{"formula": "bare Mo(110)", "case": "surface Mo atom (bonded to H and 10 Mo; level with the adsorbate-free surface's top heavy atom; one of 2 alike) beside the adsorbed product of the step SiHMe3 → SiMe3* + H*, coverage 0.89 per nm²", "xc": "r2SCAN on r2SCAN+rVV10 geometries", "remark": "the product may have lower forms", "net Bader charge of the molybdenum atom in the ground state [e]": 0.10, "q_Bader(Mo) with the core hole (hole charge included) [e]": -0.34, "difference between the highest and lowest initial-state Mo 3d5/2 shifts of like atoms [eV]": 0.08}